r2SCAN+U+rVV10 and HSE06 gives triclinic F6 In1 Sn1 V1 (P1) (remark: signs depend on the cell's orientation) a piezoelectric constant d21 of -0.3 pC/N, a piezoelectric constant d22 of -4.4 pC/N, a piezoelectric constant d23 of 3.0 pC/N, a piezoelectric constant d24 of 5.0 pC/N, a piezoelectric constant d25 of 15.2 pC/N and a piezoelectric constant d26 of 13.2 pC/N.

r2SCAN+rVV10 and r2SCAN predicts that monoclinic Ag2 Cd1 Se3 Si1 Te1 (Cm) (remark: signs depend on the cell's orientation) has a piezoelectric constant d31 of 4.1 pC/N, a piezoelectric constant d32 of -5.3 pC/N, a piezoelectric constant d33 of 1.0 pC/N and a piezoelectric constant d35 of -1.8 pC/N.

r2SCAN+rVV10 and r2SCAN gives cubic As3 Ca3 La1 (P213) (remark: signs depend on the cell's orientation) a piezoelectric constant d14 of 9.2 pC/N.

r2SCAN gives Zn2VIO7 (Pc) (remark: signs depend on the cell's orientation) a piezoelectric constant d11 of 7.4 pC/N, a piezoelectric constant d12 of -2.9 pC/N, a piezoelectric constant d13 of -4.8 pC/N, a piezoelectric constant d15 of -19.5 pC/N, a piezoelectric constant d24 of -12.5 pC/N and a piezoelectric constant d26 of 4.3 pC/N.

r2SCAN gives monoclinic Bi3 La1 O12 Ti3 (Pc) (remark: signs depend on the cell's orientation) a piezoelectric constant d31 of 2.5 pC/N, a piezoelectric constant d32 of 12.8 pC/N, a piezoelectric constant d33 of 22.5 pC/N and a piezoelectric constant d35 of -8.2 pC/N.

r2SCAN predicts that tetragonal ordered Mg0.5Cd0.25Zn0.25S (I-42m) (remark: signs depend on the cell's orientation) has a piezoelectric constant d14 of -7.9 pC/N and a piezoelectric constant d36 of -8.4 pC/N.

r2SCAN gives monoclinic Ag4 Hg1 S7 Si2 (Cc) (remark: signs depend on the cell's orientation) a piezoelectric constant d31 of 8.2 pC/N, a piezoelectric constant d32 of -11.6 pC/N, a piezoelectric constant d33 of -0.2 pC/N and a piezoelectric constant d35 of 38.2 pC/N.

r2SCAN predicts that orthorhombic As4 Fe1 (C2221) (remark: signs depend on the cell's orientation) has a piezoelectric constant d14 of -2.9 pC/N, a piezoelectric constant d25 of -3.7 pC/N and a piezoelectric constant d36 of 3.2 pC/N.

r2SCAN+rVV10 and r2SCAN predicts that orthorhombic O6 S1 Sb2 (P21212) (remark: signs depend on the cell's orientation) has a piezoelectric constant d14 of 4.3 pC/N, a piezoelectric constant d25 of -16.8 pC/N and a piezoelectric constant d36 of -8.1 pC/N.

r2SCAN+rVV10 and r2SCAN gives triclinic Pb2 Se5 (P1) (remark: signs depend on the cell's orientation) a piezoelectric constant d31 of 17.6 pC/N, a piezoelectric constant d32 of 8.0 pC/N, a piezoelectric constant d33 of -6.9 pC/N, a piezoelectric constant d34 of 17.0 pC/N, a piezoelectric constant d35 of 42.8 pC/N and a piezoelectric constant d36 of -5.7 pC/N.

r2SCAN predicts that cubic Co1 Ge1 Mn1 Ti1 (F-43m) (remark: signs depend on the cell's orientation) has a piezoelectric constant d14 of -5.1 pC/N.

r2SCAN gives monoclinic Cs1 F1 O7 P2 Si1 (P21) (remark: signs depend on the cell's orientation) a piezoelectric constant d14 of -1.2 pC/N, a piezoelectric constant d16 of -2.8 pC/N, a piezoelectric constant d21 of -1.4 pC/N, a piezoelectric constant d22 of 1.6 pC/N, a piezoelectric constant d23 of -4.6 pC/N and a piezoelectric constant d25 of 0.0 pC/N.